- PbSi3CGe3 (space group Pmm2): DFT (r2SCAN) atomic volume 20 Å3/atom